Formula & Symmetry & Case & Theory & Remark & Result \\
\hline
L11 NiCu & R-3m & (11-20) surface, 8.6 Å film & RPBE & doubtful: it includes the strain energy of another functional's geometry & surface energy 2.16 J/m2 \\
L12 AlCu3 & Pm-3m, no. 221 & - & GGA-PBE & - & density of states within about 0.2 eV of the Fermi level 0.303 states/eV per atom; mean Fermi velocity 10.52 10⁵ m/s \\
ordered InP0.25Sb0.75 & Amm2, no. 38 & - & GGA-PBE & - & volume 33.8 Å³/atom \\
WMoS2Se2 & Pm, no. 6 & isolated sheet, number of layers: 1 & HSE06@PBE & - & electron affinity 3.49 eV \\